DFT results

* Ba3Sr3GaBiO2 in P-4m2: PBE+D3(BJ) (remark: doubtful: it includes the strain energy of another functional's geometry) ΔE_mix vs. P4/mmm Ba₆GaBiO₂ and P4/mmm Sr₆GaBiO₂ 17.81 meV atom⁻¹